Computed values

Compound, Space group, System, Theory, Remark, Result
ordered MoS1.5Te0.5, #164, "neutral missing Te atom, 36-atom supercell, referenced to the pure elements", HSE06+D3(BJ), doubtful: it includes the strain energy of another functional's geometry, energy of formation 2.43 eV
inverse Heusler CoGeMn2, #216, "Zn substituting for Mn (next to 4 Ge and 4 Mn), substituted fraction x = 1/16", PBEsol, doubtful, unit-cell parameter a 5.671 Å; ⟨d⟩ from the doped site to its 8 NNs 2.499 Å; change in average atomic volume 1.229 %
CuFePd2, -, "(100)-oriented slab, t_film ≈ 8 Å, surface ∥ parent {110}_tet", HSE06, -, calculated energy gap 0.00 eV
beta-B4CuO7, -, "Ge substituting for B (site 2 of 2), substituted fraction x = 1/16", r²SCAN, -, substitution energy 3.99 eV
CoCuO3, #148, "neutral missing Co atom, 40-atom supercell, referenced to the pure elements", HSE06, doubtful: it includes the strain energy of another functional's geometry, energy of formation -1.74 eV
Mo2IrCo, P4/mmm, -, MS0, -, N(E) within ~0.2 eV of E_F 0.579 states/eV per atom; average Fermi velocity 5.606 10⁵ m/s
ClLuO3Se, #62, "(010) surface plane, slab thickness = 6.8 Å", MACE-MPA-0 (machine-learned potential), -, specific surface energy 0.38 J/m²
In4NiSr, #63, "(110) surface plane, slab thickness = 12.9 Å", HSE06, doubtful: it includes the strain energy of another functional's geometry, specific surface energy 0.81 J/m²